First-principles data

With r²SCAN, we obtain for SrNiPt$_{2}$Ga$_{4}$ (#166) a width of the hyperbolic region of 0.00 eV and an average imaginary part of the interband relative permittivity (800–2500 nm) of 32.
With r2SCAN+rVV10, we obtain for C$_{6}$H$_{9}$NO$_{4}$ (#19) a calculated smallest direct band-gap energy E$_{g}$,dir of 4.92 eV.
Calculations on Fr$_{4}$CuSb$_{2}$Cl$_{12}$ (#12) with r2SCAN+rVV10 yield an ω$_{p}$ of 1.07 eV, an rms Fermi velocity ⟨v_F²⟩^(1/2) of 3.48 ×10⁵ m/s, an interconnect figure of merit ρλ of 149 ×10⁻¹⁶ Ω m², a minimum unscreened plasma frequency of 0.23 eV, an ω$_{p}$,max of 1.82 eV and an electrical resistivity times electron mean free path (ρ·λ) for transport along the best axis of 51.9 ×10⁻¹⁶ Ω m².
Calculations on Zr$_{2}$CuSb$_{3}$ (#115) with r²SCAN yield a real part of the relative permittivity at 633 nm of 2.0 and an absorptive part ε$_{2}$ of the complex permittivity for 633 nm light of 14.
Calculations on BaPt$_{2}$Al$_{3}$ (#63) with r²SCAN yield an interband part of Im ε(ω) at a photon energy of 0.5 eV of 43, an interband part of Im ε(ω) at a photon energy of 0.75 eV of 45, an interband part of Im ε(ω) at a photon energy of 1 eV of 42, an interband part of Im ε(ω) at a photon energy of 1.25 eV of 28, an interband part of Im ε(ω) at a photon energy of 1.5 eV of 21 and an interband part of Im ε(ω) at a photon energy of 2 eV of 16.
With r²SCAN, we obtain for Pd$_{7}$ZnP$_{2}$Te$_{2}$ (#139) a ΔE$_{f}$ of -0.42 eV atom⁻¹.
Calculations on Cs5As2Br2 (Cmce) with r2SCAN+rVV10 yield a total magnetic moment per atom of 0.00 Bohr magnetons per atom.
Calculations on Fr$_{4}$FeSbCl$_{12}$ (#123) with HSE yield a calculated band-gap energy (incl. SOC) of 1.81 eV.
Calculations on CrTa$_{2}$Se$_{2}$S$_{4}$ (#160) with r2SCAN+rVV10 yield a 3d orbital population per Cr atom (occupied states) of 5.0, a Cr 3d-band center vs. E$_{F}$ (occupied states) of -2.04 eV, a 5d orbital population per Ta atom (occupied states) of 3.8, a 4p orbital population per Se atom (occupied states) of 4.3, a Se 4p-band center vs. E$_{F}$ (occupied states) of -2.82 eV and a 3p orbital population per S atom (occupied states) of 4.4.
With r²SCAN, we obtain for Pd$_{2}$PtSb (#216) a wavelength of the dip in R(λ) of 400 nm and a reflectance at the local minimum of the reflection spectrum of 36 %.
Calculations on ScMnGa2 (Cmcm) with r²SCAN yield a bare Drude plasma energy of 3.90 eV, a lowest unscreened intraband plasma energy over electric-field directions of 3.49 eV, a lowest plasmon energy of 14.51 eV, a negative of the ratio of the real to the imaginary part of the permittivity at 633 nm of 0.07, a solar energy absorption of an opaque layer of 45 % and a VLT (10 nm film) of 24 %.
Calculations on Fe$_{6}$BC (#26) with r²SCAN yield a total magnetic moment per atom of 1.77 Bohr magnetons per atom.
With r2SCAN+rVV10, we obtain for FeNbSe$_{2}$ (#14) an average Fe Bader charge of 0.35 e, an average Nb Bader charge of 1.24 e and an average Se Bader charge of -0.79 e.
Calculations on Cs$_{2}$LiAlBi$_{2}$ (#72) with r2SCAN+rVV10 yield an E(VB) − E(VB−1) of 0.01 eV.
With r2SCAN shifted to the HSE06 gap+SOC, we obtain for NaLi2TlI4 (I-42m) a long-wavelength refractive index of 1.86, a clamped-ion dielectric permittivity ε(∞) of 3.47, a n(589 nm) of 1.94, a long-wavelength refractive-index anisotropy of 0.035, a refractive-index anisotropy at 589 nm of 0.041 and an Abbe number (ν$_{d}$) of 15.
With r2SCAN shifted to the HSE06 gap, we obtain for CuSnSeF (P4/nmm) a calculated onset–gap separation (E$_{onset}$ − E$_{gap}$) of 0.79 eV, an energy at which direct absorption first reaches 10 per micrometre of 2.17 eV, an α$_{dir}$(589 nm) of 2.5 per μm and a photovoltaic efficiency limit of a 0.5 μm film from direct optical transitions of 11.8 %.